Task: estimate the r2SCAN+rVV10 result for cubic Ba3BiO (Pm-3m, cubic).
Answer: magnetization M 0.00 μB per atom

Q: What does r2SCAN give for trigonal Hf4V3C3Cl7F (P3m1, trigonal)?
A: The formation enthalpy is -1.64 eV atom⁻¹.

Q: What does r2SCAN+U give for FeMoO3 (P-1) (remark: the magnetic order is undecided)?
A: The maximum local magnetic moment is 3.38 μB, the Js is 0.00 T and the energy by which FM order is favored over the best competing order is -72 meV per magnetic atom.

Q: What does r2SCAN+rVV10 give for orthorhombic DyGaSb2 (C2221, orthorhombic) (remark: 4f moments left out)?
A: The magnetization M is 0.00 μB per atom.

Q: What does r2SCAN give for rhombohedral W3B5 (R32, rhombohedral)?
A: The mean atomic volume is 9.3 Å^3/atom.

Task: estimate the Boltzmann equation in r2SCAN+U+rVV10 result for VF4 (P21/c) (remark: without scattering by spins).
Answer: smallest principal value of the lattice thermal conductivity tensor at 300 K from the Boltzmann transport equation with r²SCAN+U 1.11 W/(m·K), highest-to-lowest directional LTC ratio at T = 300 K in r2SCAN+U with dispersion correction 3.6 and κl,avg (300 K, phonon BTE, r2SCAN+U) 2.62 W/(m·K)

Q: What does r2SCAN give for tetragonal SrOs3RhB4 (I-4, tetragonal)?
A: The calculated bandgap energy is 0.00 eV.

Q: What does Meep, on r2SCAN give for LiIr2SnGe2 (P63/mmc)?
A: The image contrast of the mask's dense lines is 94.7 % and the mask-induced best-focus difference between two pitches is 6.1 nm.

Q: What does HSE06+D3 give for hexagonal WMoS4 (P-6m2, hexagonal)?
A: The formation enthalpy is -0.93 eV atom⁻¹.

Task: estimate the r2SCAN result for B1 CsH.
Answer: shear modulus 7 GPa and Young's modulus 16 GPa

Task: estimate the r2SCAN result for rhombohedral LaSiO (R-3m, rhombohedral).
Answer: magnetization M 0.00 μB per atom

Task: estimate the Boltzmann equation in PET-MAD, on a structure that the potential relaxed and DFT didn't result for cubic CaPd3O4 (Pm-3n, cubic) (temperature: 300).
Answer: off-diagonal share of the lattice thermal conductivity at 300 K in an MLIP-based BTE calculation 4.00 %, 4ph share of the total scattering rate of heat-carrying phonons at 300 K (phonon BTE with an ML potential) 10.0 %, mean free path above which phonons carry half of the heat at 300 K (Boltzmann transport, machine-learned potential) 33.8 nm, phonon thermal conductivity along a at 300 K from the BTE with MLIP force constants 11.14 W/(m·K), BTE-calculated LTC along the b axis at 300 K using a machine-learning force field (MLFF) 11.14 W/(m·K) and phonon thermal conductivity along the c axis at 300 K from the BTE with an ML potential 11.14 W/(m·K)